{"formula": "amorphous InGaZnO_x (In/Ga/Zn molar ratio 1/3/6)", "case": "O atom (neighbours Ga at 1.94 Å (which has 4 O), Zn at 2.00 Å (5 O), Zn at 2.03 Å (4 O), In at 2.17 Å (5 O); 2.52 Å from the defect) at an O vacancy (charge +2; the missing O was bonded to 1 In, 1 Ga and 2 Zn; nearest metals Ga at 2.2 Å, Zn at 2.2 Å, Zn at 2.3 Å, In at 2.5 Å and Zn at 2.9 Å)", "xc": "r²SCAN with half a core hole", "remark": "such values missed their lab check; a learned potential made the glass", "O K-edge absorption onset shift relative to the same atom without the defect [eV]": -0.01, "centre-of-gravity shift of the O K-edge absorption spectrum with respect to the same atom in the defect-free cell [eV]": -0.12}
{"formula": "gas-phase reaction Cd(NEtMe)2 → Cd(NEtMe) + NEtMe", "xc": "CCSD(T)//PBE0-D3(BJ)", "remark": "not checked against measurements; the program warned about an electronic state", "BDE at 298 K [kJ mol⁻¹]": 227.6}
{"formula": "Al4Sb3As", "sg": "P-43m", "case": "vanadium (V, which isn't a vacancy) on Al's site, an ordered alloy", "xc": "r²SCAN+rVV10 with HSE06 band edges", "remark": "this method missed its lab check", "most positive stable charge state [e]": 0.00, "minimum stable charge q_min [e]": -1}
{"formula": "atomic H adsorbed on Al-terminated θ-CuAl2(001) precovered with 2.2 hfac per nm²", "case": "1.83 nm² cell, hfac: hexafluoroacetylacetonate", "xc": "optB88-vdW//rev-vdW-DF2", "remark": "the same calculation in rev-vdW-DF2 missed its lab check on clean surfaces; the layer rearranges into a lower form than its reference; the search may have missed a lower arrangement of the layer; the clean surface's cell may differ in width", "coverage-induced change in adsorption energy from the clean surface (positive if weaker) [eV]": -0.04}
{"formula": "CH2CHCHCH2(a) → CH2CHCHCH(a) + H(a) on the Ir(100) facet", "xc": "optB88-vdW//rev-vdW-DF2", "remark": "not checked against measurements", "reaction energy with each species adsorbed separately [eV]": -0.20}
{"formula": "rutile titanium dioxide", "sg": "P42/mnm", "case": "Pt at the Ti position, charge -1, spin 1/2, about D2h symmetry, nucleus: Ti with 6 O at 1.91 to 2.01 Å, 2.95 Å from the atom with the most spin, mean of 2 alike", "xc": "HSE06", "remark": "hardly checked against measurements for such a metal; much of the isotropic part may be the PAW potential's error; the orbital term is left out, and may be large", "isotropic HFCC of titanium-47 [MHz]": 1.24}
{"formula": "F/NH-terminated a-Si3N4 (4.3 F/nm², 4.3 NH/nm²)", "case": "etch step (*N)2(*NH)SiF + HF(g) → (*N)(*NH)SiF2 + *NH (HF breaking the Si-N back bond (to *N)), at the Si that starts bonded to F at 1.59, N at 1.69, N at 1.80 and N at 1.84 Å, whose 1.80 Å bond breaks, 1.16 nm² cell", "xc": "HSE06-D3(BJ)//r²SCAN+rVV10", "remark": "r2SCAN+rVV10 missed its lab check on barriers; a ligand bridges two atoms, which the equation doesn't show; its edge-sharing tetrahedra may be unusually reactive; one patch of a glass that a learned potential made; one site of one small amorphous model; the surface is metastable, as it has a lower form", "ΔE‡_rev [eV]": 1.09}
{"formula": "clean (-111) face of ZrO2 in the monoclinic phase", "case": "O atom (in C3H5O2; bonded to C, and to Zr of the surface; one of 2 alike) of reacted EtCOOH (split into C3H5O2 (on Zr) and H (on O)), coverage 0.75 per nm²", "xc": "r²SCAN+rVV10", "remark": "other products may be lower", "O–C bond length [Å]": 1.26, "O–Zr(surf) bond length [Å]": 2.18, "perpendicular height above the outermost heavy atom of the adsorbate-free substrate [Å]": 0.9}
{"formula": "a-SiO2 with OH:Si = 1:6 (Si36O75H6 cell)", "case": "reaction Si-O + HBr → Si-Br + H-O of one molecule with one Si-O bond, at one 1.61 Å bond picked for a low product, with the attacked Si bonded to 4 O, and the leaving O to 2 Si at an angle of 141° to the bond, at the transition state", "xc": "r²SCAN+rVV10", "remark": "the glass is a bond-switching model", "q_Bader(attacked Si) [e]": 3.19, "net atomic charge of the leaving O from Bader analysis [e]": -1.57, "q_Bader(Br of the molecule) [e]": -0.64, "q_Bader(transferred H) [e]": 0.64}
{"formula": "gas-phase reaction Pt(CH3)I(CO)2 + HI → PtI2(CO)2 + CH4", "xc": "transition-state theory with Eckart tunneling on ωB97M-V//ωB97X-D3(BJ)", "remark": "this method missed its lab check on rates", "log₁₀ of the rate coefficient in cm³ molecule⁻¹ s⁻¹ at 100 °C in the high-pressure limit": -26.8, "log₁₀ of the rate coefficient in cm³ molecule⁻¹ s⁻¹ at 200 °C in the high-pressure limit": -24.0, "log₁₀ of the rate coefficient in cm³ molecule⁻¹ s⁻¹ at 300 °C in the high-pressure limit": -22.2, "log₁₀ of the rate coefficient in cm³ molecule⁻¹ s⁻¹ at 400 °C in the high-pressure limit": -20.9}
{"formula": "rhenium cluster containing 4 atoms, supported on cobalt(0001)", "case": "lowest form found, unreacted with the surface", "xc": "RPBE", "remark": "the same calculation in r2SCAN+rVV10 missed its lab check", "Eb/n relative to isolated adatoms (positive = attractive) [eV]": 1.44, "ΔE for detaching one adatom to infinite separation on the surface [eV]": 2.15, "excess energy per atom relative to the bulk metal [eV]": 1.77, "average binding energy per atom of the supported cluster, free-atom reference (positive = bound) [eV]": 5.28, "energy required to break up into separate 2- and 2-atom clusters on the surface [eV]": 2.75}
{"formula": "Si(001)/SiO2/Hf0.5Zr0.5O2 stack", "case": "O atom (bonded to 3 Zr at 2.07 to 2.38 Å and 1 Hf at 2.15 Å; 2.4 Å from the defect's centre; 2.7 Å into the amorphous Hf0.5Zr0.5O2 from the SiO2/Hf0.5Zr0.5O2 interface nearest the channel's lower face) at an O vacancy (charge 0; 0.9 Å into the amorphous Hf0.5Zr0.5O2 from the SiO2/Hf0.5Zr0.5O2 interface nearest the channel's lower face) in a stack", "xc": "PBEsol ΔSCF on HSE06 geometries", "remark": "atoms' shifts narrowly missed their lab check; one small model of the interface; a final state kept from drawing electrons into an empty level; includes this model's interface dipole", "O 1s BE shift vs. the mean BE inside defect-free a-SiO2 on the channel's top surface [eV]": -1.01, "initial-state effect on the O 1s core-level shift relative to the mean O 1s line of pristine amorphous SiO2 on the channel's upper face [eV]": 0.44, "final-state effect on the O 1s core-level shift relative to the mean O 1s line of pristine amorphous SiO2 on the channel's upper face [eV]": -1.45}
{"formula": "cubic MgO (magnesium oxide)", "sg": "Fm-3m", "case": "Hf at the Mg position, charge +1, spin 1/2, about D4h symmetry, nucleus: Hf with 6 O at 2.08 to 2.17 Å, part of the defect and with the most spin", "xc": "PBEsol on HSE06 geometries", "remark": "hardly checked against measurements for such a metal; not a gapped ground state in this method; the orbital term is left out, and may be large; the isotropic part lacks core polarization", "¹⁷⁷Hf Fermi contact hyperfine interaction [MHz]": -13.3, "axial part (A∥ − A_iso)/2 of the ¹⁷⁷Hf hyperfine tensor [MHz]": -13.9}
{"formula": "Ge(OH)3-OH(aq) hydrolysis via Ge–O scission", "case": "3 further explicit waters, in pure water, an alternative to the lowest path found, associative path", "xc": "ωB97M-V/SMD//B3LYP-D4", "remark": "this method missed its lab check", "ΔG‡ at 25 °C (maximum rise in G from the reactants or any prior minimum) [kJ mol⁻¹]": 62.9}
{"formula": "α-cristobalite SiO2(101) terminated by 4.9 non-geminal single silanol groups per nm²", "case": "reaction O-H* + Fe(iPr-amd)2 → O-Fe(iPr-amd)* + HiPr-amd (first ligand exchange; iPr-amd = N,N'-diisopropylacetamidinato), 1.63 nm² cell", "xc": "HSE06-D3(BJ)//r²SCAN+rVV10", "remark": "r2SCAN+rVV10 missed its lab check on barriers", "activation energy from the adsorbed state [eV]": 0.16, "ETS relative to separated reactants [eV]": -1.21, "energy barrier of the reverse surface reaction, from adsorbed products [eV]": 0.92, "effective energy barrier including the desorption step (largest climb from any state to any later state) [eV]": 1.47}
{"formula": "cubic AsIn4P3", "sg": "P-43m", "case": "Pt interstitial, an ordered alloy", "xc": "r²SCAN+rVV10", "Bader charge of the Pt atom in charge state +1 [e]": -0.48, "Bader charge of the Pt atom in charge state 0 [e]": -0.55}
{"formula": "displacement of one H2O from [Au(C3H4N2)(OH)] by C3H3N2⁻ to yield [Au(C3H3N2)2]⁻ in water", "case": "ligand, in any protonation state: imidazole", "xc": "DLPNO-CCSD(T)/CBS//B3LYP-D4 plus ωB97M-V/SMD solvation with no outer waters", "remark": "the same calculation in ωB97M-V/SMD missed its lab check; the method's mean absolute error on like measurements is 9.5 log units", "base-10 logarithm of the binding constant K at 25 °C": 11.5}
{"formula": "a-Al2O3/a-SiO2 stack", "case": "Si atom (bonded to 4 O at 1.61 to 1.66 Å; bonded to the added O; 1.7 Å into the amorphous SiO2 from the interface) at interstitial O (charge -2; 0.4 Å into the amorphous SiO2 from the interface) in a stack", "xc": "r²SCAN ΔSCF on HSE06 geometries", "remark": "atoms' shifts narrowly missed their lab check; one small model of the interface; includes a wider rearrangement of the stack; atoms move off their sites; a lower structure may be missing; the frozen core made Si's shifts 12% too large in test molecules", "ΔEB(Si 2p) referenced to the average line position inside the a-SiO2 layer without the defect [eV]": -1.54}
{"formula": "Si–C bond breaking by HF2⁻ ions in aqueous solution for SiF3–CF3, a cluster model of an unexposed or plasma-treated low-k dielectric film", "case": "3 further explicit waters, etchant at 1 mol/L, associative path", "xc": "LC-ωPBE-D3(BJ)/SMD//B3LYP-D4", "remark": "this method missed its lab check", "relative Gibbs energy of intermediate 1 (adduct, 25 °C, separated reactants = 0) [kJ mol⁻¹]": -65.9, "Gibbs free energy change from the free reactants to the second transition state (formation of the Si–F bond and 2 hydrogen transfers) at 25 °C [kJ mol⁻¹]": -55.5, "ΔG(IM2) relative to isolated reactants (adduct, T = 25 °C) [kJ mol⁻¹]": -90.1, "Gibbs energy of the third transition state relative to the separated reactants (Si-C breaks and 2 H transfers, 25 °C) [kJ/mol]": 25.9, "G(product complex) − G(separated reactants) at 25 °C [kJ mol⁻¹]": -197.5}
{"formula": "the reaction CH3CHCH2* → CH3CHCH* + H* on Rh(100)", "xc": "RPBE//rev-vdW-DF2", "Ea from the adsorbed reactant [eV]": 0.44, "Ea,app (from the gas-phase reactant) [eV]": 0.04}
{"formula": "wurtzite aluminum nitride", "sg": "P63mc", "case": "S at the N position neighboring the Al vacancy, charge 0, spin 1, about Cs symmetry, nucleus: N with 3 Al at 1.88 to 1.89 Å, with the most spin, mean of 2 alike", "xc": "HSE06", "¹⁴N HFC principal value Aii (lowest in magnitude) [MHz]": -3.58, "¹⁴N principal hyperfine coupling constant (middle by magnitude) [MHz]": -3.74, "largest-magnitude principal value of the ¹⁴N hyperfine tensor [MHz]": 52.6, "core spin-polarisation contribution to the ¹⁴N Fermi contact term [MHz]": -18.6}
{"formula": "amorphous InGaZnO_x (In/Ga/Zn molar ratio 3/2/1)", "case": "O atom (of a hydroxyl; neighbours Ga at 1.90 Å (which has 4 O), Zn at 2.00 Å (5 O); H at 1.000 Å; 1.0 Å from the defect) at interstitial H (charge +1; as a hydroxyl; nearest metals Ga at 2.2 Å, Ga at 2.4 Å, Zn at 2.5 Å, In at 3.0 Å and In at 3.0 Å)", "xc": "LAK with a full core hole on r²SCAN geometries", "remark": "such values missed their lab check; a learned potential made the glass", "O K-edge absorption onset shift relative to the same atom without the defect [eV]": 1.96, "centre-of-gravity shift of the O K-edge absorption spectrum with respect to the same atom in the defect-free cell [eV]": 1.11}
{"formula": "antipolar orthorhombic (Pbca) HfO2 with Lu on 6.25% of the cation sites and compensating vacancies on 1.56% of the O sites", "case": "clamped to the polar phase's (111) plane at +2% biaxial strain, in its own lowest orientation, one quasi-random Hf30Lu2O63 cell", "xc": "r2SCAN", "remark": "not checked against measurements", "relative energy (polar Pca2_1 film = 0) [meV per formula unit]": -6.6}
{"formula": "solid Cr(hmds)2(tmeda)", "case": "molecular crystal, space group C2/c, 4 formula units per primitive cell", "xc": "rev-vdW-DF2", "mass density [g/cm^3]": 1.154, "cell edge length parallel to the unique axis [Å]": 8.570}
{"formula": "the gas-phase dissociative ionization e⁻ + GeMe3(NMe2) → GeMe2(NMe2) + CH3⁺ + 2 e⁻", "xc": "CCSD(T)//ωB97X-D3(BJ)", "remark": "not checked against measurements", "minimum energy thermochemically required for the reaction at 0 K [eV]": 13.14}
{"formula": "amorphous GaZnO_x (Ga/Zn = 1/2)", "case": "O atom (bonded to 4 Zn; 2.66 Å from the defect) at interstitial H (charge +1; as a hydroxyl; nearest metals Ga at 2.5 Å, Zn at 2.6 Å, Zn at 2.7 Å, Ga at 2.8 Å and Zn at 3.0 Å)", "xc": "r2SCAN", "remark": "not checked against measurements; a learned potential made the glass; includes a lasting rearrangement of the glass; without the cell's charged background, about 0.2 eV higher per unit of positive charge; with the core hole its sign may differ", "O 1s BE shift (initial state only) vs. mean O BE of the defect-free film [eV]": 0.06, "O 1s BE shift (initial state only, same atom, defective minus pristine) [eV]": 0.07}
{"formula": "otherwise bare InSb(110)", "case": "reaction H2(g) + Cl* → H* + HCl(g) (exchange with a surface group; the molecule's H atom bonds to the surface group's Cl atom, and the rest of the molecule stays on the surface) at a surface In atom, a neighbouring Sb bears H, 1.80 nm² cell", "xc": "transition-state theory on RPBE//r²SCAN+rVV10", "remark": "not checked against measurements", "log10 of the gas-surface reaction rate in s⁻¹ per free site at a reactant gas pressure of 1 Torr and 300 °C": -6.0, "log10 of the gas-surface reaction rate in s⁻¹ per free site at a reactant gas pressure of 1 Torr and 400 °C": -4.5, "log10 of the gas-surface reaction rate in s⁻¹ per free site at a reactant gas pressure of 1 Torr and 500 °C": -3.4}
{"formula": "N2O* → NO* + N* on Ru(0001) with 3.1 Me-amd per nm²", "case": "1.59 nm² cell, Me-amd: N,N'-dimethylacetamidinate", "xc": "r²SCAN+rVV10//rev-vdW-DF2", "remark": "the same calculation in rev-vdW-DF2 missed its lab check on clean surfaces' barriers; the clean surface's cell may differ in width", "change in transition-state energy from the clean surface, with both energies relative to the gas [eV]": 0.15}
{"formula": "W on Ga's site with added H near the interface of amorphous SiO2 on β-Ga2O3(-201)", "case": "2.6 Å into the β-Ga2O3 from interface 1", "xc": "HSE06", "remark": "one site in one model; not checked against measurements", "passivation reaction energy (negative if exothermic) exchanging atoms with H2 molecules (Fermi level at mid-gap of β-Ga2O3) [eV]": -0.39}
{"formula": "reaction Al(hfac)* → Al* + hfac* on Al/Cu-terminated η2-CuAl(001) (axes b < c < a)", "case": "hfac: hexafluoroacetylacetonate", "xc": "optB88-vdW//rev-vdW-DF2", "remark": "this method puts whole depositions too far uphill", "reaction energy with each species adsorbed separately [eV]": 0.32}
{"formula": "SiGe (F-43m) at 6.25% O occupancy of the Si site (1.5×10²¹ O atoms per cm³)", "case": "ordered alloy, periodic array of neutral dopants, at the undoped r2SCAN lattice, lowest competing form, site symmetry 3m", "xc": "r2SCAN", "remark": "not checked against measurements", "relative energy with respect to the preferred configuration with site symmetry mm2 [eV]": 0.04, "average distance from O to its nearest neighbors [Å]": 2.282, "minimum nearest-neighbor bond length d_min of O [Å]": 2.054, "maximum nearest-neighbour distance of O [Å]": 2.966, "displacement of the O atom from its ideal lattice site [Å]": 0.67}
{"formula": "bare amorphous Al2O3 substrate", "case": "C atom (bonded to H, 2 C and Ru; one of 10 alike) of intact adsorbed RuCp2, coverage 0.90 per nm²", "xc": "r²SCAN ΔSCF on r²SCAN+rVV10 geometries", "remark": "its lab check passed, but had no case like this; one small patch, and a learned potential made the glass; a bond of the surface opens", "C 1s core ionization energy (relative to the vacuum level of the surface with no adsorbate, calibrated using one experimental peak) [eV]": 291.86}